Q: What does r²SCAN+rVV10 give for a chromium adatom on copper (100)?
A: The minimum adatom–Cu distance at the TS of the lowest-barrier hop is 2.45 Å, the height above the topmost atom of the clean surface at the saddle point of the lowest-barrier hop is 2.00 Å, the Bader charge at the saddle point of the lowest-barrier hop is 0.46 e and the adatom local spin magnetic moment, magnitude, by Hirshfeld analysis at the saddle of the minimum-barrier hop is 4.72 μ_B.